DFT results

| compound | symmetry | theory | remark | result |
|---|---|---|---|---|
| trigonal Ca3SiS | P3m1, trigonal | r²SCAN+SOC | doubtful: it includes the strain energy of another functional's geometry | formation energy -0.95 eV per atom |
| Ba2SnNbO6 | P4/mmm | GGA-PBE | doubtful | electronic density of states near the Fermi level (within about 0.2 eV) 0.071 states/eV per atom |